compound; space group; theory; result
K2Se3Si; C2/m; r²SCAN+rVV10; computed energy band gap 2.19 eV
CuORb; Cmcm; hybrid DFT (HSE06); net spin moment 0.00 μ_B/atom
B2OsTa2; P4/mnc; DFT (r2SCAN); "density 16.07 g/cm^3; energy relative to competing phases 11 meV atom⁻¹; cohesive energy per atom 7.99 eV per atom; density of states at the Fermi level 0.38 per eV per atom"
PdCl2; C2/m; DD-r²SCANH with spin-orbit coupling; computed energy band gap 2.91 eV